[DFT-r2SCAN] YSc4Rh5 (P4/mmm): ε_2^inter(0.5 eV) = 87, ε_2^inter(0.75 eV) = 51, ε_2^inter(1 eV) = 37, ε_2^inter(1.25 eV) = 23, ε_2^inter(1.5 eV) = 16, ε_2^inter(2 eV) = 11